{"compound": "rhombohedral NaLaZr₇O₁₆", "space_group": "R3", "method": "DFT (r2SCAN)", "theoretical density [g cm⁻³]": 5.56, "decomposition energy ΔE_d (compound minus competing phases) [meV atom⁻¹]": 2, "atomization energy per atom [eV per atom]": 7.24}
{"compound": "hexagonal KTa₁₄Si₁₄N₃₅", "space_group": "P-6", "method": "r2SCAN+rVV10", "E_form [eV per atom]": -1.30}
{"compound": "Sr2IrZn", "space_group": "R3m", "method": "r2SCAN+rVV10", "shear modulus G [GPa]": 11, "Young's modulus E [GPa]": 30}
{"compound": "monoclinic ZnInGaO₄", "space_group": "P2/m", "method": "r2SCAN+rVV10", "shear modulus G [GPa]": 63, "Young's modulus E [GPa]": 169}
{"compound": "monoclinic Lu₄Ta₁₂O₃₅S", "space_group": "Cm", "method": "r2SCANh", "volume per atom [Å3/atom]": 12.2}
{"compound": "BaCaGaSbO6", "space_group": "R3", "method": "r2SCAN+rVV10", "net spin moment [μ_B/atom]": 0.00}
{"compound": "ScRhZrRuTe2", "space_group": "R3m", "system": "(11-20) surface", "method": "RPBE", "remark": "on (11−20), next to Ru", "RPBE energy barrier for dissociative chemisorption of CH₄(g) [eV]": 0.68, "RPBE energy of the CH₄ dissociation transition state relative to the gas-phase molecule and clean surface [eV]": 0.68}
{"compound": "niningerite (MgS)", "method": "r2SCAN+U, scaled to measurement", "Mn²⁺ emission energy (r2SCAN+U) [eV]": 1.86}
{"compound": "RbSi2O3(AsO4)", "space_group": "P42/m", "method": "r2SCAN+rVV10", "E_form [eV per atom]": -2.36}
{"compound": "monoclinic K₂Ni₂Si₂O₇", "space_group": "C2/m", "method": "r2SCAN+U", "E_form [eV per atom]": -2.27}
{"compound": "monoclinic Na₃Ga(HPO₄)(PO₄)(OH)", "space_group": "C2/m", "method": "DFT (r2SCAN)", "E_form [eV per atom]": -2.17}
{"compound": "Ruddlesden–Popper Sr₄V₃O₁₀", "method": "DFT (r2SCAN)", "theoretical density [g cm⁻³]": 5.37, "decomposition energy ΔE_d (compound minus competing phases) [meV atom⁻¹]": 0, "atomization energy per atom [eV per atom]": 5.96}
{"compound": "rhombohedral Ni₆V₂W₂O₁₇", "space_group": "R32", "method": "r2SCAN+U+rVV10", "remark": "the magnetic order is undecided", "maximum magnetic moment on an individual atom [Bohr magnetons]": 1.69, "saturation magnetization [T]": 0.15, "energy of the lowest non-ferromagnetic order relative to the ferromagnetic state [meV per magnetic atom]": -2}
{"compound": "orthorhombic LaNb₃O₉ (101)", "space_group": "Pnma", "method": "DFT (r2SCAN)", "γ_surf [J/m^2]": 1.00}
{"compound": "rhombohedral ZrWC₂ (10-14)", "space_group": "R-3m", "system": "sites: 2", "method": "RPA, on RPBE's structures", "RPA adsorption energy of CO [eV]": -0.70}
{"compound": "tetragonal Ba₂Nd₂Cd₂H", "space_group": "P-4m2", "method": "r2SCAN+rVV10", "shear modulus G [GPa]": 13, "Young's modulus E [GPa]": 34}